DFT results

antipolar orthorhombic (Pbca) Hf0.5Zr0.5O2 with Ba on 6.25% of the cation sites and compensating vacancies on 3.12% of the O sites, clamped to the polar phase's (001) plane at -2% biaxial strain, in its own lowest orientation, one quasi-random Hf15Zr15Ba2O62 cell; r2SCAN+rVV10; mean net Bader charge of Ba 1.54 e; mean net Bader charge of Hf 2.72 e; mean net Bader charge of Zr 2.67 e; mean net Bader charge of O -1.35 e
initially bare amorphous InGaZnO4 surface modified by 0.9 added HCl per nm², recoil ejection of Cl from the surface, momentum imparted along the outward normal to the topmost atom, Cl, held to the surface by 2 Cl-Zn bonds, 1.16 nm² surface cell at 0 K; r2SCAN molecular dynamics (remark: not checked against measurements; the fragment may still share charge with the slab where its flight was stopped; a learned potential made the glass); estimated outward kinetic energy of the ejected Cl atom after a recoil of 4.865 eV 0.12 eV
3C-SiC (F-43m), B on C's site next to B on Si's site, 3C polytype, charge +1, spin 1/2, about Cs symmetry, nucleus: B with 3 C at 1.64 Å, part of the defect, 2.51 Å from the atom with the most spin; HSE06 hybrid DFT (remark: probably depends on the cell's size; in a test radical the isotropic part was over 25% off the all-electron value); A(¹¹B) principal value (smallest in magnitude) -1.41 MHz; ¹¹B principal hyperfine component A2 (intermediate in magnitude) -1.83 MHz; largest-magnitude principal value of A(¹¹B) -3.12 MHz; core spin-polarisation contribution to the ¹¹B Fermi contact term -0.60 MHz
Cl-covered Si(001)-2×1, band of the symmetric Si-Cl stretch of Cl bonded to Si (mixed with the Ge-Si stretch of Si bonded to three Cl and Ge; one mode per cell) at the reacting site after the step SiCl2(g) + Cl* → SiCl3* (at a surface Ge atom next to Ge), 2.4 nm² cell; r2SCAN+rVV10 (remark: the product may have lower forms); vibrational frequency in the harmonic approximation 510 cm^-1